Simulation summary

Compound; Space group; Case; Theory; Result
Pb7S6Se; C2/m; -1% uniaxial strain along [001]; r2SCAN; "distance from Pb to its farthest first-shell neighbor 3.054 Å; mean lateral strain ε_lat 0.345 %"
ZnPbSeTe; Fmmm, No. 69; at 2 GPa; PBEsol; "distance from Pb to its farthest first-shell neighbor 2.988 Å; ΔV/V -10.45 %"
SnPb3S2Se2; Pmmm, No. 47; -3% uniaxial strain along [100]; PBE; "distance from Pb to its farthest first-shell neighbor 3.066 Å; mean lateral strain ε_lat 0.919 %"
PbSi2Ge3; C222; -3% biaxial strain in the (010) plane; PBE; "distance from Pb to its farthest first-shell neighbor 2.667 Å; lattice strain Δd/d0 of the (010) planes 2.348 %"